First-principles data

- VMoC(11-20) slab [P3m1, no. 156], 5.9 Å thick: BEEF-vdW (remark: doubtful: it includes the strain energy of another functional's geometry) surface energy γ 3.35 J/m²